DFT results

Within RPBE, Ni substituting for Si at the metastable form of the coincidence interface of Si-terminated NiSi2(111) with O-terminated α-quartz SiO2(0001) (SiO$_2$ strained 2.4% and 2.4% to fit a 7:4 surface-cell match at 19.1°, antisite density one per 0.88 nm²) (remark: not checked against measurements; an idealized interface, with no sites tried inside the SiO2; the partner has distorted; the clean interface may be only metastable) is found to have a solute segregation energy to the energetically preferred site from a substitutional site in bulk NiSi$_2$ (negative if bound) of 0.67 eV.
a C_Si substitutional defect at the Σ5 (210)[001] symmetric tilt GB in NiSi$_2$ (fluorite) (Γ = 1/1.30 atoms/nm²) was studied in GGA-PBEsol (remark: not checked against measurements; the solute relaxes over 1 Å off that site), where its solute segregation energy to the energetically preferred site from a substitutional site in bulk NiSi$_2$ (negative if bound) equals -2.18 eV.
Within r²SCAN, Cl substituting for Ni at the coincidence interface of Si-terminated NiSi2(111) with Ti-terminated TiN(111) (solute replacing the most compressed Ni atom, one per 0.88 nm², 7:12 surface-cell coincidence, 10.9° rotation, strain on TiN -2.8% and -2.8%) (remark: not checked against measurements; an idealized interface, with no sites tried inside the TiN; the solute relaxes over 1 Å off that site) is found to have a segregation energy relative to a substitutional site in bulk NiSi$_2$ (negative = favorable segregation) of -2.87 eV.